Simulation summary

Task: estimate the r²SCAN+rVV10 result for an isolated V adatom on Cl-passivated Si(111) with one Cl per top-layer Si atom (remark: a lower site may have been missed; the adatom is metastable, as it's lower once it enters or rearranges the surface; may depend on the cell and k-mesh).
Answer: closest Cl separation at the energetically most favourable adsorption site 2.48 Å, z$_{ad}$ − z$_{top}$(clean) at the lowest-energy site -1.20 Å, Bader charge at the most stable site 1.16 e and absolute Hirshfeld spin moment of the adatom at its most stable site 2.63 μ_B